CuAuK<sub>4</sub>AsP (Cm, monoclinic), under an applied pressure of 2 GPa by HSE06 → volume 26.3 Å³ per atom